the gas-phase SiH3Br···AlH3 adduct formed prior to ligand exchange to SiH4 and AlH2Br (spin singlet) was studied in ωB97M-V//ωB97X-D3(BJ) (remark: not checked against measurements), where its H − H(separated reactants) at 298 K equals -33.4 kJ mol⁻¹.

the initial complex formed between Ta(CH3)(OH)2Cl2 and H2O in the gas phase before protolytic cleavage to Ta(OH)3Cl2 and CH4 (spin singlet) was studied in ωB97M-V//ωB97X-D3(BJ) (remark: not checked against measurements), where its H − H(separated reactants) at 298 K equals -56.0 kJ mol⁻¹.

the product complex of the gas-phase protolysis Cu(P(CH3)3)Cp + HCl → Cu(P(CH3)3)Cl + CpH (spin singlet) was studied in PBE0-D3(BJ)//ωB97X-D3(BJ) (remark: not checked against measurements), where its H − H(separated reactants) at 298 K equals -95.6 kJ mol⁻¹.

Within ωB97M-V//ωB97X-D3(BJ), the initial complex formed between W(CH3)4(OH)2 and H2O in the gas phase before protolytic cleavage to W(CH3)3(OH)3 and CH4 (spin singlet) (remark: not checked against measurements) is found to have a H − H(separated reactants) at 298 K of -22.9 kJ mol⁻¹.

the gas-phase WO2(CH3)Cl + Al(CH3)3 ligand-exchange product complex before dissociation into WO2(CH3)2 and Al(CH3)2Cl (spin singlet) was studied in PW6B95-D3(BJ)//ωB97X-D3(BJ) (remark: not checked against measurements), where its H − H(separated reactants) at 298 K equals -172.9 kJ mol⁻¹.

Within ωB97M-V//ωB97X-D3(BJ), the initial complex formed between Al(C2H5)3 and CH3CH2OH in the gas phase before protolytic cleavage to Al(CH3CH2O)(C2H5)2 and C2H6 (spin singlet) (remark: not checked against measurements) is found to have a H − H(separated reactants) at 298 K of -87.6 kJ mol⁻¹.

Within PW6B95-D3(BJ)//ωB97X-D3(BJ), the initial complex formed between Ti(CH3)Cl3 and CH3OH in the gas phase before protolytic cleavage to Ti(CH3O)Cl3 and CH4 (spin singlet) (remark: not checked against measurements) is found to have a H − H(separated reactants) at 298 K of -42.5 kJ mol⁻¹.

the precursor complex for the gas-phase CoCl2 + SiF2 → Co(SiClF2)Cl insertion (spin multiplicity 4) was studied in PW6B95-D3(BJ)//ωB97X-D3(BJ) (remark: not checked against measurements), where its H − H(separated reactants) at 298 K equals -60.7 kJ mol⁻¹.